Simulation summary

[r2SCAN meta-GGA] Mg6GeO8 (Fm-3m): Frohlich constant for electrons = 1.68, Eb (electron polaron) = 151 meV, electron polaron effective mass = 0.52 m₀, dimensionless Fröhlich hole–phonon coupling constant = 5.27, polaron binding energy for holes = 500 meV, average longitudinal optical (LO) phonon energy = 88 meV
[r2SCAN meta-GGA] CaAu2O4 (I4_1/a, No. 88): Frohlich constant for electrons = 2.03, Eb (electron polaron) = 95 meV, electron polaron effective mass = 4.3 m₀, average longitudinal optical (LO) phonon energy = 46 meV
[r²SCAN+rVV10 and r²SCAN] Cu2SO4 (Fddd, No. 70): Frohlich constant for electrons = 2.68, Eb (electron polaron) = 102 meV, electron polaron effective mass = 1.4 m₀, average longitudinal optical (LO) phonon energy = 38 meV
[r²SCAN+rVV10 and r²SCAN] Bi2O2Se (C2/c, No. 15): Frohlich constant for electrons = 0.928, Eb (electron polaron) = 33 meV, electron polaron effective mass = 0.36 m₀, dimensionless Fröhlich hole–phonon coupling constant = 2.06, polaron binding energy for holes = 73 meV, average longitudinal optical (LO) phonon energy = 35 meV
[r2SCAN meta-GGA] Ba(IO3)2 (C2/c, No. 15): Frohlich constant for electrons = 4.65, Eb (electron polaron) = 165 meV, dimensionless Fröhlich hole–phonon coupling constant = 7.11, average longitudinal optical (LO) phonon energy = 34 meV
[r²SCAN+rVV10 and r²SCAN] Na2AgSb (Cmcm, No. 63): Frohlich constant for electrons = 0.619, Eb (electron polaron) = 12 meV, electron polaron effective mass = 0.43 m₀, dimensionless Fröhlich hole–phonon coupling constant = 0.632, polaron binding energy for holes = 12 meV, polaron effective mass mp* (holes) = 0.50 m₀
[r2SCAN meta-GGA] LiBeAs (P4/nmm, No. 129): Frohlich constant for electrons = 0.626, Eb (electron polaron) = 29 meV, electron polaron effective mass = 0.37 m₀, dimensionless Fröhlich hole–phonon coupling constant = 0.679, polaron binding energy for holes = 32 meV, polaron effective mass mp* (holes) = 0.38 m₀
[r2SCAN meta-GGA] NdBi2O4Br (P4/mmm): Frohlich constant for electrons = 1.50, Eb (electron polaron) = 64 meV, electron polaron effective mass = 0.36 m₀, dimensionless Fröhlich hole–phonon coupling constant = 3.06, polaron binding energy for holes = 135 meV, average longitudinal optical (LO) phonon energy = 42 meV